Computed values

Task: estimate the r²SCAN result for carbon substituting for lanthanum (C_{La}) in A-La2O3 (in its lowest form at each charge) (remark: the same atoms are lower as another defect; not checked against measurements).
Answer: (3-/1+) CTL above the VBM 3.24 eV, shift per unit pressure of the (+1/-3) defect level measured from the valence band edge, E_T − E_V 28 meV/GPa and pressure coefficient of the depth of the (+1/-3) charge transition level below the conduction band edge -26 meV/GPa

Q: What does HSE06 on r2SCAN geometries give for a Zn atom (bonded to 4 O; 3.89 Å from the defect) at an O vacancy (charge +2; the missing O was bonded to 3 In and 1 Zn; nearest metals In at 2.1 Å, In at 2.4 Å, Zn at 2.5 Å, In at 2.8 Å and Zn at 3.1 Å) in amorphous InGaZnO_x (In/Ga/Zn molar ratio 2/1/1) (remark: such values missed their lab check; a learned potential made the glass; includes a lasting rearrangement of the glass; the sign means little, as η is near 1)?
A: The nuclear quadrupole coupling constant C_Q of ⁶⁷Zn is -43.7 MHz.